compound	space group	system	method	remark	highest optical phonon frequency at Γ [1/cm]
Cu₂Hg₂Ga₂TeS₅	No. 1	keeping the Cu₂Hg₂In₂TeS₅ lattice	PET-OMAD-S (machine-learned potential)	without LO-TO splitting	303